Simulation summary

gaseous As(OEt)3, name: triethoxyarsine by binary-encounter-Bethe (BEB) theory on Hartree-Fock orbitals with an ωB97M-V threshold (remark: not checked against measurements) -> total electron-impact ionization cross section at 70 eV 22.9 Å², total electron-impact ionization cross section at 100 eV 22.8 Å², total electron-impact ionization cross section at 200 eV 18.6 Å², total electron-impact ionization cross section at 500 eV 11.1 Å², total electron-impact ionization cross section at 1000 eV 6.81 Å²